r²SCAN+rVV10 run on amorphous Al65Si35 oxynitride with 48% N (remark: a learned potential made the glass; this method failed its lab check; its conductivities tend to be low) finished: Allen–Feldman (AF) thermal conductivity at T = 300 K = 1.42 W/(m K), heat diffusivity at 300 K = 0.623 mm²/s
a learned potential run on non-crystalline Si12Ta9.6Al9Ti2.7O66.8 finished: density (d) = 3.918 g/cc, atomic number density ρ0 = 67.128 atoms/nm³, mean cationic coordination number = 4.469
HSE06 hybrid DFT run on non-crystalline Al2HfO5, Zn incorporated on the Al site (remark: this method missed its lab check; a learned potential made the glass; only 2 of 6 sites gave a value) finished: site-to-site standard deviation of the vertical transition level (-1 → 0) relative to the valence band maximum = 0.06 eV
r²SCAN+rVV10 run on amorphous Sn40Ga33Zn27 oxide (remark: a learned potential made the glass) finished: mass per unit volume = 5.872 g/cc, Young's modulus = 115.352 GPa, mean cationic coordination number ⟨CN⟩ = 5.000, bond length averaged over all bonds = 1.995 Å, formation energy per atom (E_form) = -1.786 eV per atom